DFT results

r²SCAN run on NaLaTe₂ (No. 166) finished: static dielectric constant = 14.3
PBEsol run on ordered MgS₀.₄Te₀.₆ (No. 119), [110]–[001] shear strain: +3.6% finished: static dielectric constant = 8.0
PBEsol run on BaCa₂SeO₆ (No. 148), +2% biaxial strain parallel to (0001), zero out-of-plane strain finished: static dielectric constant = 15.2
PBEsol run on CsKRb2Li4Te4 (I4mm), +1.5% biaxial strain in the (001) plane, other dimensions held finished: static dielectric constant = 9.2